Crystal; Symmetry; System; Method; Remark; Result
SnMg7; Fm-3m, cubic; biaxial ε_∥ = +1%, (001) plane; PET-MAD-S 1.6 (machine-learned potential); -; "E_strained − E_unstrained 0.762 meV/atom; average in-plane stress (σ_xx + σ_yy)/2 (tensile > 0) 0.514 GPa"
Co2Fe4Ti7; C2/m, monoclinic; pressure: 3 GPa; DFT (r2SCAN); doubtful; "DOS near E_F (about ±0.4 eV) 0.904 states/eV per atom; spin polarization near E_F 0.33 %; largest single-site spin moment (m_max) 2.267 μ_B"
Cu2AgCo9; P-1, triclinic; biaxial ε_∥ = -1.5%, (001) plane; hybrid DFT (HSE06); -; "DOS near E_F (about ±0.4 eV) 0.295 states/eV per atom; spin polarization near E_F -28.51 %; largest single-site spin moment (m_max) 2.207 μ_B; E_strained − E_unstrained 3.305 meV/atom; average in-plane stress (σ_xx + σ_yy)/2 (tensile > 0) -2.753 GPa"
Sn3Ge2SiN8; R3m, rhombohedral; -0.5% uniaxial strain parallel to [1-100]; hybrid DFT (HSE06); -; calculated E_g 2.10 eV